compound & symmetry & theory & remark & result \\
\hline
Y₂Sc₄WN₈ & C2/m, No. 12 & r²SCAN & - & bulk modulus K 185 GPa \\
PbZn₆In₈Se₂₀ & I4̄, No. 82 & r²SCAN & - & formation enthalpy -0.70 eV/atom \\
B8 baria(101̄2) surface & - & r²SCAN & perhaps lowered by a distortion & surface energy 0.56 J/m2 \\
Cs3BiO3 & P213 & r²SCAN & - & formation enthalpy -1.48 eV/atom \\
titanium disulphide & R3̄m, No. 166 & QSGW & - & QSGW direct band gap 0.93 eV \\
W4NiSi8P16 & R3m & r2SCAN+rVV10 & - & volume per atom 18.0 Å³/atom \\
Ta₁₀O₁₁ & P4/mmm, No. 123 & r²SCAN & - & mass per unit volume 12.15 g cm⁻³; formation energy ΔEcp relative to the most competing phases 64 meV/atom; cohesive energy 7.50 eV/atom; total DOS at the Fermi energy 0.19 per eV per atom \\
ordered Mg₀.₂₅Hg₀.₅Cd₀.₂₅Te(001) surface & I4̄2m, No. 121 & r2SCAN+rVV10 & - & surface energy 0.23 J/m2 \\